First-principles data

## KNa3SiO4 [P-1]
DFT (r2SCAN) results
modulus of elasticity in shear: 33 GPa
modulus of elasticity: 83 GPa

## MgHg2S3 [Imm2]
r²SCAN+rVV10 results
ρ_calc: 5.90 g/cm3
E_compound − E_competing phases: 54 meV/atom
cohesive energy per atom: 2.76 eV atom⁻¹

## L21 Co2HfAl
DFT (r2SCAN) results
modulus of elasticity in shear: 109 GPa
modulus of elasticity: 267 GPa

## IrF3 [Pm-3m]
hybrid DFT (HSE06) results
theoretical band-gap energy: 1.57 eV

## Ca2CoAlCr2O8 [P21/c]
DFT (r2SCAN) results
maximum on-site magnetic moment: 2.37 μ_B
magnetization: 0.00 T
energy of the lowest non-ferromagnetic order relative to the ferromagnetic state: -11 meV per magnetic atom

## CsRbCd2BrCl5(010) surface [Pmc2_1]
r²SCAN+rVV10 results
γ_surf: 0.32 J/m2

## Tl4Sn5S12 [P-1]
r²SCAN+rVV10 results
ρ_calc: 5.57 g/cm3
E_compound − E_competing phases: 15 meV/atom
cohesive energy per atom: 3.54 eV atom⁻¹
measured: density = 5.57 g/cm³ (triclinic, calculated from X-ray cell)

## Sm2Zr2O5SeS [I4mm]
DFT (r2SCAN) results
bulk modulus B: 128 GPa

## Nb4Pt4In3Ga(100) surface [P-43m]
DFT-PBEsol results
remark: may be polar
γ_surf: 2.13 J/m2

## Ti3Si2B2 [P-6m2]
DFT (r2SCAN) results
theoretical band-gap energy: 0.00 eV

## ordered Ba0.25Sr0.75Ni [P3m1]
DFT (r2SCAN) results
remark: the magnetic order is undecided
magnetic moment per atom: 0.00 μ_B/atom

## MnAuS2(10-10) surface [P6_3/mmc]
DFT (r2SCAN) results
workfunction: 5.55 eV

## Bi2ZrO5 [Pnma]
hybrid DFT (HSE06) results
theoretical band-gap energy: 2.46 eV

## ordered InTe0.75Se0.25 [P2/c]
r²SCAN+rVV10 results
minimum anti-site pair energy: 1.07 eV

## NiCuSb2(10-10) surface [P-3m1], slab: large
DFT (r2SCAN) results
E_ads(F) from r2SCAN: 0.05 eV

## PtS(101) surface [P4_2/mmc]
r²SCAN+rVV10 results
ionization potential: 5.66 eV

## HfWSe4Cl2 [C2]
hybrid DFT (HSE06) results
theoretical band-gap energy: 1.43 eV

## ScCu14Al(122) surface [Pmm2]
DFT (r2SCAN) results
remark: on the second side of (122), N next to Sc, H to Cu and Sc
energy barrier for NH3 dissociation from the molecularly adsorbed state (r²SCAN): 1.11 eV
r2SCAN TS energy for NH3 dissociation relative to the gas-phase molecule and clean surface: -0.29 eV

## Co3OsIr2 [Amm2]
DFT (r2SCAN) results
ρ_calc: 16.60 g/cm3
E_compound − E_competing phases: 126 meV/atom
cohesive energy per atom: 5.97 eV atom⁻¹
Fermi-level density of states: 0.95 per eV per atom

## VTc2Ge(331) surface [Fm-3m]
r²SCAN+rVV10 results
γ_surf: 3.00 J/m2

## MnFeSi2 [P21], (011) surface
DFT (r2SCAN) results
γ_surf: 1.83 J/m2

## LiZnGaAs2 [P-4m2]
r²SCAN+rVV10 results
E_f: -0.47 eV atom⁻¹

## Ba5Al5Sn [P-6m2]
DFT (r2SCAN) results
ρ_calc: 4.36 g/cm3
E_compound − E_competing phases: -14 meV/atom
cohesive energy per atom: 3.29 eV atom⁻¹
Fermi-level density of states: 0.35 per eV per atom

## LaAg4Sc3S8 [P3m1]
derived from HSE06, and from the study of doping limits (r²SCAN, against HSE06's band edges) results
width of the Fermi-level window between the doping limits: 0.41 eV

## TaSbO5 [P2/c]
hybrid DFT (HSE06) results
theoretical direct gap E_g^dir: 2.21 eV
theoretical energy gap including spin-orbit interaction: 2.22 eV
ρ_calc: 7.73 g/cm3
E_compound − E_competing phases: 17 meV/atom

## SrIr2BeB [P4/mmm]
DFT-PBEsol results
ρ_calc: 9.78 g/cm3
E_compound − E_competing phases: 46 meV/atom
Fermi-level density of states: 0.34 per eV per atom

## Sc15VRu8OsPt7 [R3m]
DFT (r2SCAN) results
E_f: -0.92 eV atom⁻¹

## Ca2La4CoGe5 [P21/m]
DFT (r2SCAN) results
ρ_calc: 5.62 g/cm3
E_compound − E_competing phases: 142 meV/atom
cohesive energy per atom: 4.37 eV atom⁻¹
Fermi-level density of states: 0.55 per eV per atom

## CuNbF8 [C2/m]
hybrid DFT (HSE06) results
theoretical band-gap energy: 3.85 eV

## D0a NbPt3
DFT (r2SCAN) results
magnetic moment per atom: 0.00 μ_B/atom

## Ba3Ti2O7 [I4/mmm]
r²SCAN+U+rVV10 results
ρ_calc: 6.07 g/cm3
E_compound − E_competing phases: -2 meV/atom

## Ir3Pt19Cu2Si12(113) surface [P-42m]
DFT (r2SCAN) results
remark: on the Ir3Pt7Cu2 side of (113), next to Ir
energy barrier for CH4 dissociation from the molecularly adsorbed state (r²SCAN): 0.48 eV
ΔE‡_diss from CH4(g) (r²SCAN): 0.35 eV
CH4 dissociated-state energy with the fragments next to each other (r2SCAN meta-GGA): -0.05 eV
r2SCAN TS energy for CH4 dissociation relative to the gas-phase molecule and clean surface: 0.35 eV